C3La2MoW in Cm
functional: DFT-PBEsol
compression modulus: 142 GPa

Bi4Ca4Cs2KRb in I4mm
functional: DFT (LDA)
me*: 0.17 m₀

As4Ca3Cu2Mn2 in P-3m1, Bi-on-As substitution (3-fold site), on 1 of 12 sublattice sites
functional: DFT-PBEsol
substitution energy: 1.39 eV

BeI3Rb in C2/m, neutral Xe at an interstitial site, 30-atom cell, chemical potentials of the pure elements
functional: MACE-MPA-0 (machine-learned potential)
defect formation energy: 0.59 eV

Ni5GaSe8 in I-4m2, neutral Se vacancy (next to 4 Ni), 28-atom cell
functional: HSE03
electronic density of states near the Fermi level (within about 0.4 eV): 0.456 states/eV per atom

CdFrI3 in C2/m, (001) slab, t_film = 18.2 Å
functional: DFT-PBEsol
IP: 5.79 eV

ordered AlP0.8Sb0.2 in C2/m
functional: DFT-PBEsol
electronic density of states near the Fermi level (within about 0.4 eV): 0.255 states/eV per atom

Al5Ni2Pt2Ru in P4mm, (110) slab, t_film = 8.5 Å
functional: DFT (LDA)
remark: doubtful: it includes the strain energy of another functional's geometry
surface formation energy: 1.76 J m-2

ordered Ba0.75Ca0.25S in Cmmm
functional: GAM
ΔEf: -1.80 eV atom⁻¹

RuTa2 in Fmmm
functional: optB86b-vdW
remark: doubtful: the average over energy may be far from the value at the Fermi level itself, and can even change the other way
electronic density of states near the Fermi level (within about 0.4 eV): 0.816 states/eV per atom

ilmenite-type O3SiZn in R-3, Ge-on-Zn substitution, on 1 of 8 sublattice sites
functional: r2SCAN+rVV10
substitution energy: 2.94 eV

Al2Ni5Pt in I4/mmm
functional: EAM (force field)
shear modulus (VRH average): 40.54 GPa
polycrystalline Young's modulus (Hill): 110.0 GPa
excess enthalpy over a mechanical mixture of Pm-3m Ni3Al and Pm-3m Pt3Al: -24.81 meV per atom
Hill-averaged Poisson ratio: 0.356
speed of sound (longitudinal, polycrystalline): 4.472 km/s
transverse wave speed cT in a polycrystalline solid: 2.115 km/s

CeIrSb in Pnma
functional: MS-B86bl
remark: doubtful: it includes the strain energy of another functional's geometry
ΔEf: -0.89 eV atom⁻¹

KFeCr2O8 in C2/m
functional: r2SCANh
remark: not the ground state
calculated largest Eg near the Fermi energy: 2.410 eV
calculated E_gap (HOMO-LUMO): 2.410 eV
highest spin magnetic moment among all atomic sites: 4.105 Bohr magnetons

MoNb5Ti2 in I4/mmm, (100) slab, t_film = 4.6 Å
functional: DFT (r2SCAN)
calculated energy band gap: 0.00 eV

PtS4Se2Ta2 in C2/m, sheet, layer number N = 1
functional: r2SCAN+D3(BJ)
average nearest-neighbor distance: 2.425 Å
thickness d from the bottommost to the topmost atom: 3.515 Å
a: 3.315 Å
unit cell dimension b: 18.43 Å

Ga2In4PSb5 in C2
functional: r2SCAN+D4+SOC
remark: doubtful: it includes the strain energy of another functional's geometry
ΔEf: -0.01 eV atom⁻¹

Cd2Mg2Te5Zn in I-4m2
functional: hybrid DFT (HSE06)
calculated largest Eg near the Fermi energy: 2.172 eV
calculated E_gap (HOMO-LUMO): 2.172 eV

HfS7SeSn3 in Cm
functional: r2SCAN+D3(BJ)
a: 24.74 Å
unit cell dimension b: 3.667 Å
c lattice constant: 6.391 Å

Mn2O7PV in Cm
functional: hybrid DFT (HSE06)
calculated largest Eg near the Fermi energy: 3.000 eV
calculated E_gap (HOMO-LUMO): 3.000 eV
highest spin magnetic moment among all atomic sites: 4.382 Bohr magnetons

MnO4Ti in I-4m2, (100) slab, t_film = 7.4 Å
functional: hybrid DFT (HSE06)
magnetic moment per atom: 0.50 Bohr magnetons per atom

Ti6MoCo5 in Cmmm, (010) surface, 6.3 Å film
functional: SG4
calculated energy band gap: 0.00 eV

Ti3Nb2 in I4/mmm, (001) surface, 14.5 Å film
functional: hybrid DFT (HSE06)
electronic density of states near the Fermi level (within about 0.2 eV): 1.418 states/eV per atom

ordered ZnS0.25Te0.75 in R3m, neutral S vacancy, supercell size: 32 atoms
functional: hybrid DFT (HSE06)
calculated largest Eg near the Fermi energy: 1.951 eV
calculated E_gap (HOMO-LUMO): 1.951 eV